Simulation summary

wurtzite GaN with 8.33% Sc on the cation sublattice ((0001) epitaxial film, biaxial strain of -2%, alloy modelled by one Ga44Sc4N48 SQS, spatially uniform P reversal passing through hexagonal BN-like layers) was studied in r2SCAN+rVV10, where its volume per cation site (at the transition state) equals 23.18 Å³, its c/a ratio (at the transition state) equals 1.727 and its calculated band gap (at the transition state) equals 2.52 eV. Within ωB97M-V//ωB97X-D3(BJ), the gas-phase Cl-loss channel [TaCl2(OH)]⁺ → [TaCl(OH)]⁺ + Cl (remark: not checked against measurements) is found to have a dissociation energy at 0 K of 5.00 eV. Within r2SCAN+rVV10, atomic H adsorbed on θ-TaN(0001), with a full layer of NH in the places of the next N (adsorbate loading of 1.12 per nm²) (remark: an idealized termination) is found to have a shortest bond from adsorbate H to surface Ta of 1.76 Å. Interstitial W in wurtzite GaN (P63mc) (net spin 0 μB at charge +6 and 1 μB at charge +5, in a metastable form at charge +5) was studied in HISS (remark: the same atoms are lower as another defect; an unsure charge correction; such values missed their lab check), where its emission width at 0 K (electron capture at charge +6) equals 0.45 eV.